First-principles data

We ran r²SCAN+rVV10 on the reaction H2S → SH* + H* (dissociative adsorption) on bare RuO2(110) (1.18 nm² cell) (remark: r2SCAN+rVV10's magnetism here may be an artefact) and found that its ZPE contribution to the adsorption energy of the precursor state before reaction is 0.09 eV and its zero-point correction to ΔE_rxn, from the separated reactants to the product is 0.16 eV.
When the protolytic equilibrium [Au(NO3)(H2O)] ⇌ [Au(NO3)(OH)]⁻ + H⁺ in aqueous medium (ligand, in any protonation state: nitrate) is calculated with r²SCAN-D4/SMD//B3LYP-D4 with 12 explicit outer waters (remark: the same calculation in ωB97M-V/SMD missed its lab check; the method's mean absolute error on like measurements is 2.6 log units), the pKa (25 °C) is 3.6.
We ran PBEsol on one Co adatom on strained Pt(111) (εxx = εyy = +3%) and found that its nearest-neighbor Pt distance at the saddle point of the minimum-barrier hop is 2.30 angstrom, its transition-state height above the clean surface's topmost atom, for the lowest-barrier hop is 1.56 angstrom, its Bader charge at the transition state of the lowest-barrier hop is 0.50 e and its absolute Hirshfeld spin moment of the adatom at the saddle point of the easiest hop is 2.24 μB.
We ran HSE06 on B on C's site next to S on C's site in C (Fd-3m) (in its lowest form at each charge) and found that its minimum principal component of the elastic dipole tensor for q = 0 (positive = expansive) is 16.7 eV, its intermediate eigenvalue of the elastic dipole tensor in charge state 0 (positive for lattice expansion) is 24.1 eV and its largest eigenvalue of the defect force-dipole tensor at charge 0 (positive when the defect expands the lattice) is 41.4 eV.
We ran PBE0-D3(BJ)//ωB97X-D3(BJ) on the product complex (PC) for the abstraction NbF5(g) + GeH3(g) → NbF4(g) + GeH3F(g) (doublet) (remark: not checked against measurements) and found that its enthalpy minus the summed enthalpies of the isolated reactants, all at 298 K is -64.2 kJ/mol.
When an O atom (bonded to 2 In and 2 Zn; 3.86 Å from the defect) at an O vacancy holding one H (charge -1; as H on metal; the missing O was bonded to 4 In; nearest metals In at 1.7 Å, In at 1.8 Å, In at 2.2 Å, In at 2.4 Å and Zn at 3.2 Å) in amorphous In-Ga-Zn oxide (In:Ga:Zn = 5:1:3) is calculated with r²SCAN (remark: not checked against measurements; a learned potential made the glass; it may ionize in a larger cell; metals trap two of the electrons, and in HSE06 such forms are almost never as stable as charge +1; without the cell's charged background, about 0.2 eV higher per unit of positive charge; with the core hole its sign may differ), the ΔEB(O 1s, initial state) with respect to the pristine-film O average is 0.13 eV and the O 1s binding energy shift without final-state effects, relative to the same atom in the absence of the defect is 0.07 eV.
When an ordered monolayer of the carboxylic acid C9H18O2 (R-COOH → RCOO* + ½ H2, R = octyl) on clean Nb(110) (4.34 molecules per nm², 1 per cell) is calculated with rev-vdW-DF2 (remark: not checked against measurements), the φ (uncoated substrate) is 4.68 eV.
We ran HSE06-D3(BJ)//r²SCAN+rVV10 on the etch step (*O)3SiF + HF(g) + H2O(g) → (*O)2SiF2 + *OH + H2O(g) (HF breaking the Si-O back bond, with H2O as the proton's relay) on amorphous SiO2 with a surface concentration of 1.4 free –OH sites/nm² (at the Si that starts bonded to F at 1.58, O at 1.63, O at 1.63 and O at 1.65 Å, whose 1.65 Å bond breaks, 1.45 nm² cell) (remark: one patch of a glass that a learned potential made; one site of one small amorphous model; the surface is metastable, as it has a lower form) and found that its calculated band gap of the thin slab before the reaction step, including surface states is 6.94 eV, its energy of the highest occupied state of the initial slab, referenced to vacuum is -8.98 eV and its lowest unoccupied orbital energy of the initial slab on the absolute vacuum scale is -2.03 eV.
When CH3CH2I(ads) → C2H5(ads) + I(ads) on Mo(110) at a CH2CHCH2 precoverage of 2.7 nm⁻² (1.12 nm² cell) is calculated with rev-vdW-DF2 (remark: this method missed its lab check on clean surfaces' barriers; any barrier to entering the layer is left out), the transition-state energy relative to the gas-phase reactant is -0.83 eV.
When F-43m GaP containing 3.9×10²⁰ cm⁻³ of Ge_Ga defects (1.56% of Ga sites) (periodic array of neutral dopants, at the undoped r2SCAN lattice, no spin-orbit coupling) is calculated with LAK on r²SCAN geometries (remark: not checked against measurements; its carriers are neither clearly free nor bound), the total moment μ_tot per dopant is 0.17 μB, the local spin moment m_Ge is 0.04 μB and the moment carried by the atoms neighbouring germanium is 0.05 μB.
We ran PBE0-D3(BJ) on r²SCAN+rVV10 geometries on the reaction Nb-O + H2S → Nb-SH + H-O of one molecule with one Nb-O bond in vitreous Nb2O5 (at one 1.83 Å bond picked for a low product, with the attacked Nb bonded to 5 O, and the leaving O to 2 Nb at an angle of 109° to the bond) (remark: not checked against measurements; a learned potential made the glass; the search is unsure in glasses with a metal) and found that its relative energy ΔE of the reactant complex (free gas + empty glass = 0) is -0.27 eV.
We ran r²SCAN+rVV10 on rescaled rev-vdW-DF2 geometries on H substituting for one Ru atom at a depth of 4.2 Å in Al/Ru-terminated RuAl(110) (H sits at the side of the vacancy, whose formation is included) (remark: the same calculation in rev-vdW-DF2 missed its lab check on pure metals; the slab may have a lower magnetic state) and found that its E_sub(H_Ru), references ½ H2 gas and solid Ru is 1.70 eV.
We ran r²SCAN+rVV10 on a hexagonal wurtzite Al0.67Sc0.33N(0001) slab between the Ti-terminated (111) surfaces of two TiN electrodes shorted together (8 cation planes thick, ordered alloy with zigzag chains of the rarer cation, rock-salt TiN strained to fit the film, abrupt single-domain model, with Nb in place of the metal of the electrode's first plane at its top interface, polarized toward the top interface, planes counted from the interface that the polarization points away from) (remark: not checked against measurements; the electrode is strained by up to 5.6%) and found that its layer-averaged cation Bader charge (cation layer 7) is 2.22 e and its layer-averaged cation Bader charge (cation layer 8) is 1.94 e.
We ran rev-vdW-DF2 on r²SCAN+rVV10 geometries on one H2 molecule in vitreous Y2O3 (at one cell's bottleneck, in a ring of 4 Y and 4 O atoms, centred 1 Å from the nearest atom of the undisturbed glass, closest contact H to O 1.61 Å) (remark: not checked against measurements; a learned potential made the glass; bonds of the glass change; for the intact gas, which may also react with the glass) and found that its permeation energy barrier ΔE_perm (top of the easiest pathway through the glass, with the free gas as zero) is 1.57 eV and its overall diffusion barrier along the optimal minimum-energy path (MEP) through the glass, referenced to the lowest-energy site is 1.29 eV.
We ran harmonic transition-state theory on r²SCAN+rVV10//rev-vdW-DF2 on the reaction SiCH3* → CH3* + Si* on Ni/Si-terminated NiSi(010) (axes b < a < c) (remark: the same calculation in rev-vdW-DF2 missed its lab check on barriers) and found that its log10 of the forward rate coefficient in s⁻¹ at 200 °C is 3.6, its log10 of the forward rate coefficient in s⁻¹ at 300 °C is 5.1, its log10 of the forward rate coefficient in s⁻¹ at 400 °C is 6.1 and its log10 of the reverse rate coefficient in s⁻¹ per surface site at 300 °C, for unit coverages of the reacting species is 4.9.
When an H atom (neighbours Zn at 1.65 Å (which has 3 O), Zn at 1.70 Å (3 O); nearest O at 2.54 and 2.60 Å) at an O vacancy with one H 2.8 Å away (charge -1; as H on metal; the missing O was bonded to 2 Ga and 1 Zn; the metals nearest to the vacant site are Ga at 1.5 Å, Zn at 1.9 Å, Ga at 2.1 Å, Zn at 3.3 Å and Ga at 3.4 Å) in amorphous gallium zinc oxide with an atomic Ga:Zn ratio of 1:1 is calculated with HSE06 on r²SCAN geometries (remark: such values missed their lab check, which had only other elements; a learned potential made the glass; metals trap two of the electrons), the quadrupolar coupling C_Q(²H) is 0.069 MHz and the EFG tensor asymmetry is 0.31.